formula  space group  case  functional  remark  result
monoclinic HfO2  -  La substitutional on Hf, charge +2, spin 3/2, about C1 symmetry, nucleus: Hf with 7 O at 2.05 to 2.18 Å, 7.86 Å from the atom with the most spin  DD-PBE0 on HSE06 geometries  a lower, rearranged state exists  net spin on the atom (in its Voronoi cell) -0.022 electrons
zinc-blende InP  F-43m  Na substitutional on In, charge -1, spin 1/2, about C3v symmetry, nucleus: In with 4 P at 2.55 to 2.56 Å, 4.52 Å from the atom with the most spin, mean of 3 alike  DD-PBE0 on HSE06 geometries  -  net spin on the atom (in its Voronoi cell) -0.001 electrons
hexagonal La2O3  -  defect pair of an Al substitutional on La and a N substitutional on O, charge +2, spin 1/2, on the O site with 4 La at a mean 2.39 Å, about C1 symmetry, nucleus: La with 7 O at 2.32 to 2.78 Å, 3.54 Å from the atom with the most spin  DD-PBE0 on HSE06 geometries  -  net spin on the atom (in its Voronoi cell) 0.004 electrons
zircon-type HfSiO4  -  defect pair of a La substitutional on Hf and a Si-on-Hf antisite, charge -2, spin 1/2, about C1 symmetry, nucleus: Si with 3 O at 1.71 to 1.77 Å, part of the defect and with the most spin  DD-PBE0 on HSE06 geometries  -  net spin on the atom (in its Voronoi cell) 0.620 electrons
zinc-blende GaAs  -  Pd substitutional on Ga, charge -1, spin 1, about C3v symmetry, nucleus: As with 4 Ga at 2.44 to 2.45 Å, 6.25 Å from the atom with the most spin, mean of 3 alike  r²SCAN on HSE06 geometries  the ground state is unsure; sensitive to the k-mesh  net spin on the atom (in its Voronoi cell) 0.014 electrons
diamond cubic Si  Fd-3m  defect pair of a Te substitutional and a Te substitutional, charge +1, spin 1/2, about C3v symmetry, nucleus: Si with 4 Si at 2.35 to 2.36 Å, 4.49 Å from the atom with the most spin, mean of 3 alike  HSE  probably depends on the cell's size  net spin on the atom (in its Voronoi cell) 0.004 electrons; net s spin on the atom (in its PAW sphere) 0.002 electrons
α-Al2O3  R-3c  defect pair of a Si substitutional on Al and a Zr substitutional on Al, charge +1, spin 1/2, about C1 symmetry, nucleus: Si with 6 O at 1.69 to 1.91 Å, part of the defect, 3.31 Å from the atom with the most spin  PBEsol on HSE06 geometries  this charge is never the stable one  net spin on the atom (in its Voronoi cell) 0.015 electrons
anatase (TiO2)  -  Co substitutional on Ti, charge -2, spin 3/2, about C2 symmetry, nucleus: Co with 6 O at 2.02 to 2.13 Å, part of the defect and with the most spin  HSE  -  net spin on the atom (in its Voronoi cell) 2.727 electrons; net s spin on the atom (in its PAW sphere) 0.007 electrons; net p spin on the atom (in its PAW sphere) 0.012 electrons; net d spin on the atom (in its PAW sphere) 2.698 electrons
cubic diamond (C)  -  Si–vacancy pair, charge -1, spin 1/2, about C2h symmetry, nucleus: C with 3 C at 1.52 to 1.56 Å and 1 Si at 1.95 Å, 2.68 Å from the atom with the most spin, mean of 2 alike  r²SCAN on HSE06 geometries  -  net spin on the atom (in its Voronoi cell) -0.003 electrons
monoclinic ZrO2  -  defect pair of a F substitutional on O and a N substitutional on O, charge +1, spin 1/2, on the O site with 3 Zr at a mean 2.09 Å and the O site with 3 Zr at a mean 2.09 Å, about C1 symmetry, nucleus: O with 3 Zr at 2.06 to 2.15 Å, 2.87 Å from the atom with the most spin  r²SCAN on HSE06 geometries  this charge is never the stable one  net spin on the atom (in its Voronoi cell) 0.024 electrons
4H-SiC  P63mc  Se substitutional on C, 4H polytype, charge +1, spin 1/2, on the hexagonal site of C, about Cs symmetry, nucleus: Si with 4 C at 1.88 to 1.90 Å, 2.68 Å from the atom with the most spin  r²SCAN on HSE06 geometries  -  net spin on the atom (in its Voronoi cell) 0.056 electrons
ordered Hf0.5Zr0.5O2  Pc  defect pair of a Mg substitutional on Hf and a Ti substitutional on Hf, polar orthorhombic phase, Hf and Zr in alternate (001) planes, charge -1, spin 1/2, about C1 symmetry, nucleus: Hf with 7 O at 2.02 to 2.28 Å, 2.28 Å from the atom with the most spin  DD-PBE0 on HSE06 geometries  this charge is never the stable one  net spin on the atom (in its Voronoi cell) -0.011 electrons
diamond-cubic Ge  Fd-3m  defect pair of a Bi substitutional and a C substitutional, at the measured lattice, charge 0, spin 1/2, about C3v symmetry, nucleus: Ge with 4 Ge at 2.45 to 2.46 Å, 5.88 Å from the atom with the most spin, mean of 3 alike  r²SCAN on HSE06 geometries  -  net spin on the atom (in its Voronoi cell) 0.010 electrons
3C-GaP  -  Hg substitutional on Ga, charge 0, spin 1/2, about Cs symmetry, nucleus: Hg with 4 P at 2.47 to 2.54 Å, part of the defect, 2.54 Å from the atom with the most spin  HSE  probably depends on the cell's size; sensitive to the k-mesh  net spin on the atom (in its Voronoi cell) 0.052 electrons; net s spin on the atom (in its PAW sphere) -0.005 electrons; net p spin on the atom (in its PAW sphere) 0.023 electrons; net d spin on the atom (in its PAW sphere) 0.024 electrons
zinc-blende Si0.5Ge0.5  -  Mn substitutional on Si, an ordered alloy, charge -1, spin 2, about Cs symmetry, nucleus: Si with 4 Ge at 2.39 to 2.41 Å, 3.94 Å from the atom with the most spin, mean of 2 alike  r²SCAN on HSE06 geometries  may be spin-contaminated  net spin on the atom (in its Voronoi cell) -0.005 electrons
cassiterite (SnO2)  -  Y substitutional on Sn, charge +1, spin 1, about C2v symmetry, nucleus: Sn with 6 O at 2.04 to 2.08 Å, 4.76 Å from the atom with the most spin, mean of 4 alike  PBEsol on HSE06 geometries  not a gapped ground state in this method  net spin on the atom (in its Voronoi cell) -0.001 electrons
cubic Y2O3  Ia-3  defect pair of a N substitutional on O and a N substitutional on O, charge -1, spin 1/2, about C2 symmetry, nucleus: Y with 5 O at 2.24 to 2.37 Å and 1 N at 2.28 Å, 2.28 Å from the atom with the most spin, mean of 2 alike  DD-PBE0 on HSE06 geometries  this charge is never the stable one  net spin on the atom (in its Voronoi cell) -0.003 electrons
wurtzite AlN  P63mc  W on Al's site, charge 0, spin 3/2, about Cs symmetry, nucleus: W with 4 N at 2.00 to 2.18 Å, part of the defect and with the most spin  r²SCAN on HSE06 geometries  the ground state is unsure  net spin on the atom (in its Voronoi cell) 1.912 electrons
beta-Si3N4  -  defect pair of a C substitutional on N and a Si-on-N antisite, charge -1, spin 1/2, on the N site with 3 Si at a mean 1.73 Å and the N site with 3 Si at a mean 1.73 Å, about C1 symmetry, nucleus: Si with 1 C at 1.95 Å and 3 Si at 2.11 to 2.19 Å, part of the defect, 2.11 Å from the atom with the most spin  DD-PBE0 on HSE06 geometries  this charge is never the stable one  net spin on the atom (in its Voronoi cell) 0.179 electrons
tetragonal SrTiO3  I4/mcm  Pd on Ti's site, charge -2, spin 1, about Ci symmetry, nucleus: Ti with 6 O at 1.80 to 2.02 Å, 3.89 Å from the atom with the most spin, mean of 2 alike  PBEsol on HSE06 geometries  some of the distortion may be the host's own  net spin on the atom (in its Voronoi cell) 0.035 electrons
tetragonal GeO2  -  vanadium substitutional on Ge, charge -1, spin 1, about D2h symmetry, nucleus: V with 6 O at 1.97 Å, part of the defect and with the most spin  DD-PBE0 on HSE06 geometries  -  net spin on the atom (in its Voronoi cell) 1.819 electrons
wurtzite GaN  P63mc  defect pair of an In substitutional on Ga and a F interstitial defect, charge 0, spin 1/2, about C1 symmetry, nucleus: F with 2 Ga at 1.86 to 2.01 Å, part of the defect, 2.19 Å from the atom with the most spin  PBEsol on HSE06 geometries  this charge is never the stable one  net spin on the atom (in its Voronoi cell) 0.082 electrons